Simulation summary

methylated amorphous SiO₂ as a model for SiOCH, with 2.8 Si–CH₃ nm⁻² and 1.4 OH nm⁻², bis(ethylcyclopentadienyl)ruthenium adsorbed on a full inhibitor layer of (dimethylamino)trimethylsilane (bound by SiMe3(NMe2) + H* → SiC3H9* + C2H7N; 0.7 per nm²), cell footprint 1.45 nm²
functional: r2SCAN+rVV10
remark: not checked against measurements; one patch of a glass that a learned potential made; the slab may have a lower form
molecular adsorption energy (negative if bound): -0.72 eV

bare (001) face of TiSi₂ in the C54 structure (Strukturbericht notation), MoCl5 adsorbed on a full inhibitor layer of acetylacetone (enol) (bound by Hacac → C5H7O2* + H*; 2.6 per nm²), less one molecule per cell,, cell footprint 1.57 nm²
functional: r2SCAN+rVV10
remark: not checked against measurements; includes a rearrangement of the surface; the slab has a lower form
molecular adsorption energy (negative if bound): -5.62 eV

OH-terminated amorphous HfO₂ (6.7 OH nm⁻²), bis(cyclopentadienyl)dimethylhafnium adsorbed on a full inhibitor layer of acetic acid (bound by AcOH + OH* → C2H3O2* + H2O; 6.7 per nm²), cell footprint 1.19 nm²
functional: ωB97M-V//r2SCAN+rVV10
remark: not checked against measurements; one patch of a glass that a learned potential made
molecular adsorption energy (negative if bound): -0.95 eV

a-Si₃N₄ with 4.3 NH₂/nm² and 4.3 NH/nm², WCl5 adsorbed on a full inhibitor layer of acetylacetone (enol) (bound by Hacac + NH2* → C5H7O2* + NH3; 3.4 per nm²), less one molecule per cell,, cell footprint 1.16 nm²
functional: optB88-vdW//r2SCAN+rVV10
remark: not checked against measurements; one patch of a glass that a learned potential made; the slab has a lower form
molecular adsorption energy (negative if bound): -1.88 eV

Ge(100)-(2×1), with one H on each dimer atom, GeCl4 adsorbed, 1.28 nm² cell
functional: optB88-vdW//r2SCAN+rVV10
remark: not checked against measurements
molecular adsorption energy (negative if bound): -0.46 eV

bare (110) face of tungsten, (cyclopentadienyl)trimethoxohafnium adsorbed on a full inhibitor layer of (dimethylamino)trimethylsilane (bound by SiMe3(NMe2) → SiC5H14N* + ½ H2; 2.0 per nm²), less one molecule per cell,, cell footprint 1.48 nm²
functional: rev-vdW-DF2//r2SCAN+rVV10
remark: not checked against measurements
molecular adsorption energy (negative if bound): -2.71 eV

bare (111) face of copper, SiH3(NSi2H6) adsorbed, cell footprint 0.88 nm²
functional: rev-vdW-DF2//r2SCAN+rVV10
remark: this method missed its lab check on desorption
molecular adsorption energy (negative if bound): -0.59 eV

clean (100) surface of TiN, MoO2Cl2 adsorbed on a full inhibitor layer of butyltrihydroxysilane (bound by Si(nBu)(OH)3 → SiC4H11O3* + ½ H2; 5.6 per nm²), less one molecule per cell,, cell footprint 1.78 nm²
functional: optB88-vdW//r2SCAN+rVV10
remark: not checked against measurements; includes a rearrangement of the surface; it binds more strongly between the inhibitors
molecular adsorption energy (negative if bound): -1.04 eV

amorphous TiO2 with 4.1 OH per nm², MoCl5 adsorbed on a full inhibitor layer of 3-hexyne (bound by hexyne + H* → C6H11*; 2.7 per nm²), less one molecule per cell,, 1.46 nm² cell
functional: HSE06-D3(BJ)//r2SCAN+rVV10
remark: not checked against measurements; one patch of a glass that a learned potential made
molecular adsorption energy (negative if bound): -1.44 eV

OH-terminated amorphous Ta₂O₅ (4.7 OH nm⁻²), HfCl4 adsorbed on a full inhibitor layer of (dimethylamino)trimethylsilane (bound by SiMe3(NMe2) + H* → SiC3H9* + C2H7N; 3.9 per nm²), cell footprint 1.27 nm²
functional: r2SCAN+rVV10
remark: not checked against measurements; one patch of a glass that a learned potential made; the slab has a lower form
molecular adsorption energy (negative if bound): -0.41 eV

Cu₂O(100) with bridging OH at an areal density of 5.6/nm², standing in for copper's native oxide, HfCl4 adsorbed on a full inhibitor layer of butanethiol (bound by BuSH + OH* → C4H9S* + H2O; 5.6 per nm²), cell footprint 1.43 nm²
functional: r2SCAN+rVV10
remark: not checked against measurements
molecular adsorption energy (negative if bound): -0.33 eV

bare (0001) face of ruthenium, H2 adsorbed on a full inhibitor layer of acetic acid (bound by AcOH → C2H3O2* + ½ H2; 7.6 per nm²), cell footprint 1.57 nm²
functional: r2SCAN+rVV10
remark: this method missed its lab check on layers' densities and losses; includes a rearrangement of the surface
molecular adsorption energy (negative if bound): -0.17 eV